Formula  Symmetry  Case  Functional  Remark  E(q = +1, R_eq of q = 0) − E(q = +1, R_eq of q = +1) [eV]  Huang-Rhys parameter for charge state +1, from the relaxed geometry of charge state 0  Effective vibrational energy ħΩ of the charge +1 state along the +1/0 configuration coordinate [meV]  E(q = 0, R_eq of q = +1) − E(q = 0, R_eq of q = 0) [eV]  Huang-Rhys parameter for charge state 0, from the relaxed geometry of charge state +1  Effective vibrational energy ħΩ of the charge 0 state along the +1/0 configuration coordinate [meV]
bixbyite indium sesquioxide  Ia-3, No. 206  In-site Bi, on the In site with 6 O neighbours at a mean 2.19 Å, net spin 1 μB at charge +1 and 0 μB at charge 0  DFT (r2SCAN)  such values missed their lab check  0.64  12  46  0.58  11  45